Calculated properties

tetragonal Ga$_{2}$Nb$_{3}$ (space group P4/mbm) was studied in PBEsol, where its αK_T (PBEsol, 300 K) equals 3.84 MPa/K and its magnitude of the average linear CTE at 300 K from PBEsol equals 7.1 ppm/K.
Within PBEsol, hexagonal Al$_{2}$FeZr$_{6}$ (space group P$\bar{6}$2m) is found to have an αK_T (PBEsol, 300 K) of 2.74 MPa/K.
Within PBEsol, hexagonal AlTi$_{2}$B$_{2}$ (space group P$\bar{6}$m2) is found to have an αK_T (PBEsol, 300 K) of 3.10 MPa/K.
tetragonal TcThPO (space group P4/nmm) was studied in PBEsol, where its αK_T (PBEsol, 300 K) equals 3.46 MPa/K and its magnitude of the average linear CTE at 300 K from PBEsol equals 7.0 ppm/K.